First-principles data

| Compound | Case | Functional | Remark | Result |
|---|---|---|---|---|
| Si(100)-(2×1), with one OH and one H on each dimer, and every OH on the same side of the row | reaction O-H* + Si2Cl6 → O-Si(SiCl3)Cl2* + HCl (first ligand exchange; SiCl3 = trichlorosilyl), 1.18 nm² cell | transition-state theory on HSE06-D3(BJ)//r2SCAN+rVV10 | r2SCAN+rVV10 missed its lab check on barriers; a higher saddle may lie on the way; a lower path may exist | log_10 r for barrier crossing from the gas phase (r in s⁻¹ per unoccupied site, p = 1 Torr, T = 100 °C) 1.5; log_10 r for barrier crossing from the gas phase (r in s⁻¹ per unoccupied site, p = 1 Torr, T = 200 °C) 1.0; log_10 r for barrier crossing from the gas phase (r in s⁻¹ per unoccupied site, p = 1 Torr, T = 300 °C) 0.7; log_10 r for barrier crossing from the gas phase (r in s⁻¹ per unoccupied site, p = 1 Torr, T = 400 °C) 0.5; decadic logarithm of the unimolecular rate constant (s⁻¹) for reaction of the adsorbed complex at 100 °C 5.6; decadic logarithm of the unimolecular rate constant (s⁻¹) for reaction of the adsorbed complex at 200 °C 6.9 |
| α-cristobalite SiO2(101) slab with 4.9 single Si–OH groups per square nanometer of surface | reaction O-Ti(C5H5)(NMe2)2* + H2O → O-Ti(C5H5)(NMe2)(OH)* + HNMe2 (co-reactant's ligand exchange; following O-H* + TiCp(NMe2)3 → O-Ti(C5H5)(NMe2)2* + HNMe2; the grafted Ti is bonded to one O of the surface), 1.63 nm² surface cell | transition-state theory on HSE06-D3(BJ)//r2SCAN+rVV10 with a ωB97M-V cluster correction | r2SCAN+rVV10 missed its lab check on barriers; a higher saddle may lie on the way; a lower path may exist | log_10 r for barrier crossing from the gas phase (r in s⁻¹ per unoccupied site, p = 1 Torr, T = 100 °C) -1.7; log_10 r for barrier crossing from the gas phase (r in s⁻¹ per unoccupied site, p = 1 Torr, T = 200 °C) -0.9; log_10 r for barrier crossing from the gas phase (r in s⁻¹ per unoccupied site, p = 1 Torr, T = 300 °C) -0.4; log_10 r for barrier crossing from the gas phase (r in s⁻¹ per unoccupied site, p = 1 Torr, T = 400 °C) -0.1; decadic logarithm of the unimolecular rate constant (s⁻¹) for reaction of the adsorbed complex at 100 °C 0.1; decadic logarithm of the unimolecular rate constant (s⁻¹) for reaction of the adsorbed complex at 200 °C 2.8 |
| clean Ge(001)-(2×1) surface | reaction AsCl3(g) → AsCl2* + Cl* (dissociative adsorption; the two halves go to the two atoms of one dimer) at whichever two nearby dimer atoms give the lowest path (bare Ge and bare Ge), surface cell area 2.56 nm² | transition-state theory on RPBE//r2SCAN+rVV10 | r2SCAN+rVV10 missed its lab check on barriers | lg(r/s⁻¹) per free surface site, gas → TS, 1 Torr, 300 °C -1.5; lg(r/s⁻¹) per free surface site, gas → TS, 1 Torr, 400 °C -1.2; lg(r/s⁻¹) per free surface site, gas → TS, 1 Torr, 500 °C -0.9 |
| a-Al2O3 with 7.2 F/nm² | ligand transfer F* + SiBr4 → Br* + SiFBr3, which hands Br to a top Al atom (originally bonded to 2 O and 2 F), surface unit cell of 1.11 nm² | transition-state theory on rev-vdW-DF2//r2SCAN+rVV10 | r2SCAN+rVV10 missed its lab check on barriers; one patch of a glass that a learned potential made; the surface is metastable, as it has a lower form | log10 of the pseudo-first-order rate constant in s⁻¹ per free site, from the gas at 1 Torr and 150 °C -2.4; log10 of the pseudo-first-order rate constant in s⁻¹ per free site, from the gas at 1 Torr and 250 °C -1.9; log10 of the pseudo-first-order rate constant in s⁻¹ per free site, from the gas at 1 Torr and 350 °C -1.5; common logarithm of the elementary-step rate constant in s⁻¹ at 150 °C, referenced to the adsorbed state 3.7; common logarithm of the elementary-step rate constant in s⁻¹ at 250 °C, referenced to the adsorbed state 5.2; common logarithm of the elementary-step rate constant in s⁻¹ at 350 °C, referenced to the adsorbed state 6.3 |
| (110)-oriented GaP with a clean surface | etch step PF3(g) → F (on 1 Ga) + PF2 (on 1 P) (PF3 breaking its P-F bond), surface unit cell of 1.25 nm² | transition-state theory on ωB97M-V//r2SCAN+rVV10 | not checked against measurements | log10 of the pseudo-first-order rate constant in s⁻¹ per free site, from the gas at 1 Torr and 25 °C -4.2; log10 of the pseudo-first-order rate constant in s⁻¹ per free site, from the gas at 1 Torr and 250 °C -2.0; log10 of the pseudo-first-order rate constant in s⁻¹ per free site, from the gas at 1 Torr and 600 °C -0.6; common logarithm of the elementary-step rate constant in s⁻¹ at 25 °C, referenced to the adsorbed state 0.6; common logarithm of the elementary-step rate constant in s⁻¹ at 250 °C, referenced to the adsorbed state 5.4; common logarithm of the elementary-step rate constant in s⁻¹ at 600 °C, referenced to the adsorbed state 8.1 |
| β-Si3N4(0001) with 6.0 NH2 and 6.0 NH per nm² | reaction N-H* + ZnMe2 → N-ZnMe* + CH4 (first ligand exchange), 1.50 nm² cell | transition-state theory on RPBE//r2SCAN+rVV10 | r2SCAN+rVV10 missed its lab check on barriers | log_10 r for barrier crossing from the gas phase (r in s⁻¹ per unoccupied site, p = 1 Torr, T = 100 °C) -20.4; log_10 r for barrier crossing from the gas phase (r in s⁻¹ per unoccupied site, p = 1 Torr, T = 200 °C) -15.9; log_10 r for barrier crossing from the gas phase (r in s⁻¹ per unoccupied site, p = 1 Torr, T = 300 °C) -12.9; log_10 r for barrier crossing from the gas phase (r in s⁻¹ per unoccupied site, p = 1 Torr, T = 400 °C) -10.8 |